Calculated properties

* ZrTa3Si8 in Amm2: DFT-PBE atomic volume 15.5 A^3/atom